Formula	Symmetry	System	Theory	Result
CsSr2AsCl2	P-6m2	+1.5% shear strain between [0001] and [1-100]	MACE-MPA-0 (machine-learned potential)	lowest optical phonon at the zone centre (negative if imaginary) 23.72 cm⁻¹
rhombohedral Zn5Sn	No. 155	-	PET-OMAD-S (machine-learned potential)	lowest optical phonon at the zone centre (negative if imaginary) -25.66 cm⁻¹
hexagonal ordered Ge0.75Sn0.25	No. 186	-	GFN1-xTB (tight binding)	lowest optical phonon at the zone centre (negative if imaginary) 30.33 cm⁻¹
rhombohedral AlGaS3	No. 155	-	DFT (LDA)	lowest optical phonon at the zone centre (negative if imaginary) 100.1 cm⁻¹
SnSiC2	P3m1	-	DFT-PBEsol	lowest optical phonon at the zone centre (negative if imaginary) 82.69 cm⁻¹; mean electronic relative permittivity 8.375
trigonal ordered Ge0.375Si0.625	No. 156	-	GFN1-xTB (tight binding)	lowest optical phonon at the zone centre (negative if imaginary) 53.67 cm⁻¹
fluorite-type PtAl2	-	(001)-plane biaxial strain: -1%	DFT-PBE	lowest optical phonon at the zone centre (negative if imaginary) 232.2 cm⁻¹
LaScSn	I4/mmm	-	DFT-PBEsol	lowest optical phonon at the zone centre (negative if imaginary) 62.31 cm⁻¹
W3MoO12	I4mm	-	PET-OMAD-S (machine-learned potential)	lowest optical phonon at the zone centre (negative if imaginary) -161.9 cm⁻¹
monoclinic HfZr5N6	No. 12	-	PET-OMAD-S (machine-learned potential)	lowest optical phonon at the zone centre (negative if imaginary) 124.7 cm⁻¹
hexagonal SnSe	No. 194	-	DFT (LDA)	lowest optical phonon at the zone centre (negative if imaginary) -63.30 cm⁻¹
tetragonal ordered Ga0.875Al0.125P	No. 115	-	GFN1-xTB (tight binding)	lowest optical phonon at the zone centre (negative if imaginary) 49.67 cm⁻¹
hexagonal LiZnC12	No. 191	-	GFN1-xTB (tight binding)	lowest optical phonon at the zone centre (negative if imaginary) 25.50 cm⁻¹
trigonal ordered MgS0.5Se0.5	No. 156	-	PET-MAD-S 1.6 (machine-learned potential)	lowest optical phonon at the zone centre (negative if imaginary) 75.71 cm⁻¹
orthorhombic KLaZr2O6	No. 25	-	SevenNet-0 (machine-learned potential)	lowest optical phonon at the zone centre (negative if imaginary) 40.94 cm⁻¹
monoclinic Zn4SnS6	No. 9	-	MACE-MPA-0 (machine-learned potential)	lowest optical phonon at the zone centre (negative if imaginary) 36.80 cm⁻¹
trigonal Al2ScN3	No. 156	-	DFT-PBEsol	lowest optical phonon at the zone centre (negative if imaginary) 79.04 cm⁻¹; mean electronic relative permittivity 5.533; long-wavelength refractive index (mean over directions) 2.352; birefringence (extraordinary less ordinary index) -0.012
InGaSe2	R3m	-	PBE+D3(BJ)	lowest optical phonon at the zone centre (negative if imaginary) 48.11 cm⁻¹
cubic ZrO2	-	pressurized to 4 GPa	DFT-r2SCAN	lowest optical phonon at the zone centre (negative if imaginary) 259.2 cm⁻¹
orthorhombic ordered TiGa0.5Al0.5	No. 65	+0.75% [010] uniaxial strain	PET-OMat-S (machine-learned potential)	lowest optical phonon at the zone centre (negative if imaginary) 128.1 cm⁻¹
rutile TiO2	P42/mnm	+0.75% biaxial strain in the (001) plane	DFT-r2SCAN	lowest optical phonon at the zone centre (negative if imaginary) 49.36 cm⁻¹
YPt2PbP	P4/nmm	-	PET-MAD-S 1.6 (machine-learned potential)	lowest optical phonon at the zone centre (negative if imaginary) -51.14 cm⁻¹
wurtzite CdO	No. 186	-	DFT-PBE	lowest optical phonon at the zone centre (negative if imaginary) 57.62 cm⁻¹
4H-ZnS	-	+1.6% (0001) biaxial strain, out-of-plane dimension fixed	Stillinger-Weber (force field)	lowest optical phonon at the zone centre (negative if imaginary) 52.77 cm⁻¹
cubic Ba3NSb	No. 221	lattice parameters set to Sr3NSb values	DFT-PBEsol	lowest optical phonon at the zone centre (negative if imaginary) -339.1 cm⁻¹
tetragonal LaRhSi3	No. 107	-	DFT-r2SCAN	lowest optical phonon at the zone centre (negative if imaginary) 128.7 cm⁻¹
AlGaN2	R-3m	on the lattice of ScGaN2	DFT-PBE	lowest optical phonon at the zone centre (negative if imaginary) -85.19 cm⁻¹
rhombohedral ordered HfGe0.5Sn0.5	No. 160	-	DFT-PBE	lowest optical phonon at the zone centre (negative if imaginary) 92.05 cm⁻¹
hexagonal Hf3Bi2S3	No. 189	-	PET-OMAD-S (machine-learned potential)	lowest optical phonon at the zone centre (negative if imaginary) 79.67 cm⁻¹
trigonal InGa3As2Sb2	No. 156	(0001)-plane biaxial strain: +1.6%	DFT-PBE	lowest optical phonon at the zone centre (negative if imaginary) 31.54 cm⁻¹
tetragonal Pb2HfTiO6	No. 99	(100)-plane biaxial strain: -1.5%	DFT-PBE	lowest optical phonon at the zone centre (negative if imaginary) 34.30 cm⁻¹; mean electronic relative permittivity 6.402; long-wavelength refractive index (mean over directions) 2.530
hexagonal HfMoN2	No. 187	-	DFT-PBEsol	lowest optical phonon at the zone centre (negative if imaginary) 156.2 cm⁻¹